DFT results

anatase (TiO₂)_8 containing 1 substitutional Si at Ti positions ((101) film at 0% biaxial strain, space group P-42m, the ideal anatase cell's axes, single domain at 0 K and fixed strain) was studied in DFT (LDA) (remark: the same calculation in r2SCAN+rVV10 missed its lab check), where its permittivity between fields of ±1 MV/cm (normal to the film) equals 37.2, its polarization induced by 1 MV/cm (normal to the film, in the stiffer sense) equals 3.20 μC/cm² and its energy density stored at 1 MV/cm (normal to the film, in the stiffer sense) equals 1.59 J/cm³.
Within DFT-r2SCAN, RuAl (CsCl prototype), Σ5 (210)[001] symmetric tilt GB, Si on Al site (substituting for Al 3.5 Å from the boundary plane, one solute atom per 1.19 nm²) (remark: not checked against measurements) is found to have a segregation energy from a substitutional site in bulk RuAl (negative if bound) of 0.12 eV.
the reaction of PO(OH)₂-OSi(OH)₃ (phosphosilicate glass model cluster) with liquid water to break the P–O bond (3 further explicit waters, in pure water, associative path) was studied in ωB97M-V/C-PCM//B3LYP-D4 (remark: this method missed its lab check), where its Gibbs energy barrier at 25 °C (largest rise from the reactants or any minimum reached first) equals 147.8 kJ/mol and its log10 of the Eyring rate per bond in s⁻¹ (25 °C, in pure water) equals -13.1.
Br-doped ZnO (P63mc, 6.25% of O sites substituted, 2.6×10²¹ cm⁻³) (periodic array of neutral dopants, at the undoped r2SCAN lattice, no spin-orbit coupling) was studied in DFT-r2SCAN (remark: not checked against measurements), where its Fermi level above the conduction band edge (undoped host with as many electrons in rigid bands) equals 1.769 eV and its density of states at the Fermi level (undoped host with as many electrons in rigid bands) equals 3.3e+21 per eV per cm³.